DFT results

dissociation of adsorbed CHOH into adsorbed HCO and an adsorbed H atom on Si-terminated MnP-type RhSi(011) (axes b < a < c) by rev-vdW-DF2 => breaking O-H bond distance at the TS 1.33 Å, modulus of the imaginary harmonic frequency of the transition structure on a rigid slab 1053 cm⁻¹, q$_{ads}$(TS), net Bader charge -0.47 e, ΔZPE‡ (forward) -0.18 eV